{"formula": "ordered Sr₀.₇₅Ca₀.₂₅Se", "sg": "No. 221", "xc": "DFT (PBEsol)", "hole eff. mass (directional harmonic avg.) [m_0]": 0.389, "modulus of rigidity (Hill average) [GPa]": 30.25, "E_VRH [GPa]": 74.68, "highest zone-center phonon frequency of the computed cell [cm^-1]": 161.0, "SrSe–CaSe mixing energy (Fm3̄m endmembers as reference) [meV/atom]": 18.05, "ν (Hill average)": 0.235}
{"formula": "MgZnSe2", "sg": "Cm", "xc": "MS1", "hole eff. mass (directional harmonic avg.) [m_0]": 0.427}
{"formula": "GaBAl3N5", "sg": "Cm", "xc": "PBEsol+D3", "remark": "doubtful", "hole eff. mass (directional harmonic avg.) [m_0]": 0.841}
{"formula": "BeAg₂SnTeS₃", "sg": "No. 1", "xc": "r2SCAN meta-GGA", "hole eff. mass (directional harmonic avg.) [m_0]": 0.330, "BeAg₂SnS₄–BeAg₂SnTe₄ mixing energy (I4̄ endmembers as reference) [meV/atom]": 21.73}
{"formula": "Ga4Se3S", "sg": "C2/m", "case": "sheet, 2 layers", "xc": "r²SCAN+D3(BJ)", "hole eff. mass (directional harmonic avg.) [m_0]": 3.038}
{"formula": "Cd₄Zn₂Se₅Te", "sg": "No. 8", "xc": "DFT (PBEsol)", "hole eff. mass (directional harmonic avg.) [m_0]": 0.178}
{"formula": "SnAt₂", "sg": "No. 12", "xc": "rVV10", "hole eff. mass (directional harmonic avg.) [m_0]": 0.336, "modulus of rigidity (Hill average) [GPa]": 7.48, "E_VRH [GPa]": 19.72, "ν (Hill average)": 0.317}
{"formula": "ordered SrMg₁.₅Cd₀.₅SbBi", "sg": "No. 8", "xc": "r2SCAN meta-GGA", "hole eff. mass (directional harmonic avg.) [m_0]": 0.195, "SrMg₂SbBi–SrCd₂SbBi mixing energy (P3m1 endmembers as reference) [meV/atom]": -1.886}
{"formula": "Sb₂Se₃", "sg": "No. 14", "case": "two-dimensional crystal, 1 layer", "xc": "TM", "hole eff. mass (directional harmonic avg.) [m_0]": 0.408}
{"formula": "ordered CdSiP₀.₅As₁.₅", "sg": "No. 5", "xc": "DFT-LDA", "hole eff. mass (directional harmonic avg.) [m_0]": 0.149}
{"formula": "MgBe₂Zn₂S₅", "sg": "No. 160", "xc": "DFT (PBEsol)", "hole eff. mass (directional harmonic avg.) [m_0]": 0.516, "modulus of rigidity (Hill average) [GPa]": 32.47, "E_VRH [GPa]": 85.59, "elastic constant C11 [GPa]": 127.4, "elastic constant C12 [GPa]": 50.97}
{"formula": "Cu3AgCd2I8", "sg": "C2", "xc": "DFT (PBEsol)", "hole eff. mass (directional harmonic avg.) [m_0]": 0.551, "Ag₂CdI₄–Cu₂CdI₄ mixing energy (I4̄2m endmembers as reference) [meV/atom]": 1.764}
{"formula": "LiZrRhPb", "sg": "F-43m", "xc": "rMS-RPBEl", "remark": "doubtful", "hole eff. mass (directional harmonic avg.) [m_0]": 0.886}
{"formula": "RbZnI3", "sg": "C2/m", "xc": "DFT (PBEsol)", "hole eff. mass (directional harmonic avg.) [m_0]": 0.743, "modulus of rigidity (Hill average) [GPa]": 4.27, "E_VRH [GPa]": 11.00, "ν (Hill average)": 0.289, "longitudinal sound velocity vl (polycrystalline) [km s⁻¹]": 1.818}
{"formula": "CsRbCdSnTe₄", "sg": "No. 23", "xc": "DFT (PBEsol)", "hole eff. mass (directional harmonic avg.) [m_0]": 0.498, "Rb₂CdSnTe₄–Cs₂CdSnTe₄ mixing energy (I4̄2m endmembers as reference) [meV/atom]": 3.121}
{"formula": "CsMgKTe₂", "sg": "No. 12", "xc": "r2SCAN meta-GGA", "remark": "doubtful", "hole eff. mass (directional harmonic avg.) [m_0]": 1.361}
{"formula": "K3RbAuBr2Cl", "sg": "Pm", "xc": "DFT (PBEsol)", "remark": "doubtful", "hole eff. mass (directional harmonic avg.) [m_0]": 2.035}
{"formula": "LiBa₂AlS₄", "sg": "No. 11", "xc": "r²SCAN+D4", "hole eff. mass (directional harmonic avg.) [m_0]": 0.791}
{"formula": "ordered GeSe₀.₂₅Te₀.₅S₀.₂₅", "sg": "No. 8", "xc": "HLE16", "hole eff. mass (directional harmonic avg.) [m_0]": 0.160, "optical transition energy (median) [eV]": 1.845}
{"formula": "BeHg₃S₄", "sg": "No. 121", "xc": "r2SCAN meta-GGA", "hole eff. mass (directional harmonic avg.) [m_0]": 0.239}
{"formula": "Ga2TeS", "sg": "P-3m1", "case": "sheet, 4 layers", "xc": "r²SCAN+D3(BJ)", "hole eff. mass (directional harmonic avg.) [m_0]": 0.197}
{"formula": "Sr₂SnTiO₆", "sg": "No. 225", "xc": "DFT (PBEsol)", "remark": "doubtful", "hole eff. mass (directional harmonic avg.) [m_0]": 1.074}
{"formula": "CrS₂", "sg": "No. 160", "case": "two-dimensional crystal, 3 layers", "xc": "HSE06+D3", "remark": "doubtful", "hole eff. mass (directional harmonic avg.) [m_0]": 2.291}
{"formula": "Li₂SOH₂", "sg": "No. 31", "xc": "AM05", "remark": "doubtful: it relaxed to a cell whose proportions differ from the given one's by over 8%", "hole eff. mass (directional harmonic avg.) [m_0]": 0.919, "LiOH–LiSH mixing energy (Ama2 endmembers as reference) [meV/atom]": 21.67}
{"formula": "Sn₂SiN₄", "sg": "No. 74", "xc": "GLLB-SC", "hole eff. mass (directional harmonic avg.) [m_0]": 1.061}
{"formula": "ordered GeTe₀.₂₅Se₀.₇₅", "sg": "No. 166", "xc": "HSE06 hybrid DFT", "remark": "doubtful: the gap is so narrow that the bands may be inverted", "hole eff. mass (directional harmonic avg.) [m_0]": 1.044}
{"formula": "LiBa₄B₃N₆", "sg": "No. 229", "xc": "DFT (PBEsol)", "hole eff. mass (directional harmonic avg.) [m_0]": 0.824}
{"formula": "ordered Sn₀.₂Ge₀.₈Te", "sg": "No. 8", "xc": "DFT (PBEsol)", "remark": "doubtful: the gap is so narrow that the bands may be inverted", "hole eff. mass (directional harmonic avg.) [m_0]": 0.069}
{"formula": "AgCd2GaSe4", "sg": "I-42m", "xc": "r2SCAN meta-GGA", "hole eff. mass (directional harmonic avg.) [m_0]": 0.277}
{"formula": "Tl₃SeF", "sg": "No. 11", "xc": "AM05", "hole eff. mass (directional harmonic avg.) [m_0]": 0.536}
{"formula": "Sc₂C₃N₆", "sg": "No. 12", "xc": "DFT (PBEsol)", "hole eff. mass (directional harmonic avg.) [m_0]": 1.118, "modulus of rigidity (Hill average) [GPa]": 57.35, "E_VRH [GPa]": 149.3, "highest zone-center phonon frequency of the computed cell [cm^-1]": 2105, "ν (Hill average)": 0.301, "longitudinal sound velocity vl (polycrystalline) [km s⁻¹]": 8.267}
{"formula": "NaAgCd₂In₂S₆", "sg": "No. 6", "xc": "MVS", "hole eff. mass (directional harmonic avg.) [m_0]": 0.704}